Crystal & Symmetry & Case & Theory & Result \\
\hline
fergusonite-type neodymium orthotantalate & - & - & r2SCAN, of the electrons alone, at long wavelengths & birefringence 0.105; refractive index 2.071 \\
Sc2TiC2Bi2 & R-3m & - & r2SCAN+D4 & barrier to sliding 0.79 meV/Å²; barrier to sliding, at the harder gap if there are two 0.79 meV/Å² \\
Cs$_3$Al$_{11}$O$_{18}$ & P$\bar{3}$m1 & - & r2SCAN+rVV10 & net moment 0.00 μB/atom \\
Ir$_8$Pd$_3$Hg$_3$CdGa$_3$Al$_6$ & Pmm2 & - & PBEsol & volume 14.9 Å³/atom \\
AcNbO$_4$ & P2/c & - & the RPA on formation and cohesion (on r2SCAN's orbitals) & formation energy by the RPA -3.26 eV per atom; cohesive energy by the RPA 6.71 eV per atom \\
MgGa2SnAs4 & I-42m & - & HSE06 & computed least direct gap 1.17 eV \\
LiInHfS$_4$(110) & P4$_1$22 & slab: large & the study of adsorption in HSE06 (starting from r2SCAN+rVV10's structures) & adsorption energy of CO by HSE06 -0.55 eV \\
RbNa$_2$Al$_4$Hf$_6$N$_{13}$ & P$\bar{3}$m1 & - & r2SCAN+rVV10 & net moment 0.00 μB/atom \\
PbSn$_2$O$_6$ & P4$_2$/mnm & - & r2SCAN & shear modulus 81 GPa; Young's modulus 211 GPa \\
SbB$_4$As$_3$O$_{16}$ & R3 & - & r2SCAN & shear modulus 23 GPa; Young's modulus 55 GPa \\
YGa$_2$Al(10$\bar{1}$2) & P$\bar{3}$m1 & - & r2SCAN & surface energy 0.90 J/m2 \\
Cs$_5$As$_3$O$_{10}$ & P2$_1$2$_1$2$_1$ & - & r2SCAN+rVV10 & net moment 0.00 μB/atom \\